Calculated properties

huntite-type gadolinium chromium borate by r²SCAN+U with the gap of HSE06, with independent particles -> film's extinction coefficient k at 193 nm 0.22, film's refractive index n at 193 nm 2.27